Simulation summary

formula	space group	case	method	result
RhCu	P4mm	-	PBEsol	lowest zone-center optical phonon frequency (negative if imaginary) 85.37 1/cm; ab-plane electron-phonon resistivity at 300 K 14.17 μΩ·cm; c-axis electron-phonon resistivity at 300 K 19.96 μΩ·cm; λe-ph 0.294; conduction-electron mean free path at 300 K 5.596 nm
AlS	P6₃/mmc, no. 194	at 6 GPa	r2SCAN+D3(BJ)	lowest zone-center optical phonon frequency (negative if imaginary) 54.89 1/cm
Cu2SnS3	Cc	-	r²SCAN	lowest zone-center optical phonon frequency (negative if imaginary) 57.12 1/cm
TiWInC	P6̄m2, no. 187	-	PET-OMAD-S (machine-learned potential)	lowest zone-center optical phonon frequency (negative if imaginary) 58.89 1/cm
ZrRhAg₂	I4/mmm, no. 139	-	PBEsol	lowest zone-center optical phonon frequency (negative if imaginary) 117.8 1/cm; ab-plane electron-phonon resistivity at 300 K 9.059 μΩ·cm; c-axis electron-phonon resistivity at 300 K 23.25 μΩ·cm; λe-ph 0.197; conduction-electron mean free path at 300 K 18.24 nm
CsVS₂	C2/c, no. 15	-1% uniaxial strain along [010]	SevenNet-l3i5 (machine-learned potential)	lowest zone-center optical phonon frequency (negative if imaginary) 33.68 1/cm
VNO	P2₁/c, no. 14	-	PBEsol	lowest zone-center optical phonon frequency (negative if imaginary) 191.5 1/cm
PdPt₅Ag₂	Immm, no. 71	-0.8% uniaxial strain along [001]	EAM (force field)	lowest zone-center optical phonon frequency (negative if imaginary) 68.81 1/cm
cubic Cs₂AgSbBr₆	-	-	r²SCAN	lowest zone-center optical phonon frequency (negative if imaginary) 12.24 1/cm
TaNiTi₂	P4/mmm, no. 123	-	PBEsol	lowest zone-center optical phonon frequency (negative if imaginary) 118.8 1/cm
TaRh	P4/mmm, no. 123	-	LDA	lowest zone-center optical phonon frequency (negative if imaginary) 142.2 1/cm
CaTiIr₂Ge	I4̄m2, no. 119	-	PBEsol	lowest zone-center optical phonon frequency (negative if imaginary) 114.7 1/cm